First-principles data

Ni on Si's site near the interface of pseudomorphic Si0.75Ge0.25 on Si(001), depth 2.1 Å in Si0.75Ge0.25 from interface 1, 4 Si nearest neighbours | HSE06 (remark: one site in one model; one charge is only metastable) | vertical level above valence band of Si0.75Ge0.25 (charge +1 to 0) -0.08 eV | relaxation energy after the vertical transition (charge +1 to 0) 0.10 eV | mass-weighted displacement ΔQ between the charge states (+1/0) 1.7 amu^½ Å